Computed values

According to r2SCAN, Ca$_{5}$Al$_{5}$Si$_{3}$H$_{2}$ (R3m, rhombohedral) has a calculated density of 2.19 g/cm³, a cohesive energy (E$_{coh}$) of 3.54 eV atom⁻¹ and a D(E$_{F}$) of 0.265 per eV per atom.
According to r2SCAN, ThCoH$_{4}$ (P2$_{1}$/m, monoclinic) (ISPIN = 1) has a calculated density of 8.85 g/cm³, a cohesive energy (E$_{coh}$) of 3.75 eV atom⁻¹ and a D(E$_{F}$) of 0.279 per eV per atom.
According to r2SCAN, BeHCl (P2$_{1}$2$_{1}$2$_{1}$, orthorhombic) has a calculated density of 1.80 g/cm³ and a cohesive energy (E$_{coh}$) of 3.33 eV atom⁻¹.
According to r2SCAN, TaNbN$_{2}$F$_{2}$ (Pmm2, orthorhombic) has a calculated density of 7.18 g/cm³, an E$_{hull}$ (compound itself excluded from the hull) of 183 meV/atom, a cohesive energy (E$_{coh}$) of 6.28 eV atom⁻¹ and a D(E$_{F}$) of 0.39 per eV per atom.